| Crystal | Symmetry | Functional | Remark | ΔH_mix relative to YTaO₄ (P2/c) and ScTaO₄ (P2/c) [meV per atom] |
|---|---|---|---|---|
| monoclinic O8 Sc1 Ta2 Y1 | P2 | LDA | doubtful: it includes the strain energy of another functional's geometry | 26.41 |